- hexagonal Nb5Pt3O (space group P6_3/mcm), r2SCAN lattice parameters and atomic positions: r2SCAN + SOC ballistic conductance per area (across the (0001) plane) 0.462 ×10¹⁵ S/m², ballistic conductance per area (across the (10-10) plane) 0.248 ×10¹⁵ S/m², ballistic conductance per area (across the (11-20) plane) 0.249 ×10¹⁵ S/m², ballistic conductance per area (across the (10-11) plane) 0.416 ×10¹⁵ S/m²
- orthorhombic YPt2Si (space group Pnma), r²SCAN geometry, cell setting with c < b < a: PBEsol ballistic conductance per area (across the (111) plane) 0.316 ×10¹⁵ S/m²
- CrB-type scandium monosilicide (space group Cmcm), geometry optimized at the r²SCAN level, axis convention c < a < b: PBEsol ballistic conductance per area (across the (111) plane) 0.616 ×10¹⁵ S/m²
- Pd2PbBi (space group Cmc21), r2SCAN structure, axes b < a < c: r2SCAN + SOC ballistic conductance per area (across the (111) plane) 0.341 ×10¹⁵ S/m²
- orthorhombic SrMgPt (space group Pnma), after r2SCAN structural relaxation, unit cell with b < a < c: r2SCAN ballistic conductance per area (across the (111) plane) 0.352 ×10¹⁵ S/m²
- orthorhombic Zr3Rh5 (space group Cmcm), structure optimized with r2SCAN, axes chosen so that a > c > b: r2SCAN + SOC ballistic conductance per area (across the (001) plane) 0.259 ×10¹⁵ S/m², ballistic conductance per area (across the (100) plane) 0.307 ×10¹⁵ S/m², ballistic conductance per area (across the (010) plane) 0.279 ×10¹⁵ S/m², ballistic conductance per area (across the (110) plane) 0.293 ×10¹⁵ S/m², ballistic conductance per area (across the (101) plane) 0.300 ×10¹⁵ S/m², ballistic conductance per area (across the (011) plane) 0.273 ×10¹⁵ S/m²
- orthorhombic NbNiB2 (space group Pnma), after r2SCAN structural relaxation, unit cell with b < a < c: r2SCAN + SOC ballistic conductance per area (across the (001) plane) 0.195 ×10¹⁵ S/m², ballistic conductance per area (across the (100) plane) 0.428 ×10¹⁵ S/m², ballistic conductance per area (across the (010) plane) 0.358 ×10¹⁵ S/m², ballistic conductance per area (across the (110) plane) 0.349 ×10¹⁵ S/m², ballistic conductance per area (across the (101) plane) 0.370 ×10¹⁵ S/m², ballistic conductance per area (across the (011) plane) 0.341 ×10¹⁵ S/m²
- L11 PtCu (space group R-3m), r2SCAN lattice parameters and atomic positions: HSE06 ballistic conductance per area (across the (0001) plane) 0.484 ×10¹⁵ S/m², ballistic conductance per area (across the (10-10) plane) 0.982 ×10¹⁵ S/m², ballistic conductance per area (across the (11-20) plane) 1.02 ×10¹⁵ S/m², ballistic conductance per area (across the (10-11) plane) 0.984 ×10¹⁵ S/m²
- Ca2Ag7 (space group Cmcm), r2SCAN structure, axes b < a < c: r2SCAN + SOC ballistic conductance per area (across the (001) plane) 0.462 ×10¹⁵ S/m², ballistic conductance per area (across the (100) plane) 0.440 ×10¹⁵ S/m², ballistic conductance per area (across the (010) plane) 0.420 ×10¹⁵ S/m², ballistic conductance per area (across the (110) plane) 0.425 ×10¹⁵ S/m², ballistic conductance per area (across the (101) plane) 0.454 ×10¹⁵ S/m², ballistic conductance per area (across the (011) plane) 0.433 ×10¹⁵ S/m²
- NbPS (space group Immm), r2SCAN structure, axes a < b < c: r2SCAN ballistic conductance per area (across the (111) plane) 0.377 ×10¹⁵ S/m²
- orthorhombic HfCoAs (space group Pnma), after r2SCAN structural relaxation, unit cell with b < a < c: LAK (remark: its Fermi surface is small, so slight doping could change this greatly) ballistic conductance per area (across the (001) plane) 0.0360 ×10¹⁵ S/m², ballistic conductance per area (across the (100) plane) 0.0309 ×10¹⁵ S/m², ballistic conductance per area (across the (010) plane) 0.0514 ×10¹⁵ S/m², ballistic conductance per area (across the (110) plane) 0.0476 ×10¹⁵ S/m², ballistic conductance per area (across the (101) plane) 0.0363 ×10¹⁵ S/m², ballistic conductance per area (across the (011) plane) 0.0490 ×10¹⁵ S/m²
- orthorhombic ZrRhP (space group Pnma), after r2SCAN structural relaxation, unit cell with b < a < c: LAK (remark: its Fermi surface is small, so slight doping could change this greatly) ballistic conductance per area (across the (001) plane) 0.0455 ×10¹⁵ S/m², ballistic conductance per area (across the (100) plane) 0.0425 ×10¹⁵ S/m², ballistic conductance per area (across the (010) plane) 0.0438 ×10¹⁵ S/m², ballistic conductance per area (across the (110) plane) 0.0435 ×10¹⁵ S/m², ballistic conductance per area (across the (101) plane) 0.0437 ×10¹⁵ S/m², ballistic conductance per area (across the (011) plane) 0.0442 ×10¹⁵ S/m²
- orthorhombic LaRh (space group Cmcm), r2SCAN-relaxed structure, a < c < b: LAK ballistic conductance per area (across the (111) plane) 0.273 ×10¹⁵ S/m²
- CsCl-type TiRe: LAK (remark: not checked against measurements) ballistic conductance per area (across the (001) plane) 1.24 ×10¹⁵ S/m², ballistic conductance per area (across the (110) plane) 1.20 ×10¹⁵ S/m², ballistic conductance per area (across the (111) plane) 1.20 ×10¹⁵ S/m², ballistic conductance per area (mean over all planes) 1.21 ×10¹⁵ S/m²
- orthorhombic ZrCuSi (space group Pnma), after r2SCAN structural relaxation, unit cell with b < a < c: PBEsol ballistic conductance per area (across the (001) plane) 0.327 ×10¹⁵ S/m², ballistic conductance per area (across the (100) plane) 0.478 ×10¹⁵ S/m², ballistic conductance per area (across the (010) plane) 0.339 ×10¹⁵ S/m², ballistic conductance per area (across the (110) plane) 0.369 ×10¹⁵ S/m², ballistic conductance per area (across the (101) plane) 0.435 ×10¹⁵ S/m², ballistic conductance per area (across the (011) plane) 0.343 ×10¹⁵ S/m²
- tetragonal Rh3P2 (space group P-4m2), r2SCAN lattice parameters and atomic positions: HSE06 (remark: the lattice has imaginary phonons at 295 K in one or more functionals) ballistic conductance per area (across the (001) plane) 0.502 ×10¹⁵ S/m², ballistic conductance per area (across the (100) plane) 0.476 ×10¹⁵ S/m², ballistic conductance per area (across the (110) plane) 0.448 ×10¹⁵ S/m², ballistic conductance per area (across the (101) plane) 0.467 ×10¹⁵ S/m², ballistic conductance per area (across the (111) plane) 0.448 ×10¹⁵ S/m²